the reaction Ti(N(CH3)2)2NCl* → Ti(N(CH3)2)2Cl* + N* on N/Ti-terminated TiN(100) was studied in rev-vdW-DF2, where its d<sub>TS</sub>(Ti-N), breaking bond equals 2.66 Å, its rigid-slab imaginary frequency at the first-order saddle point, given as a positive number equals 23 1/cm, its Bader charge on the adsorbate in the transition state (net) equals -1.04 e and its zero-point energy contribution to the forward activation barrier equals -0.05 eV.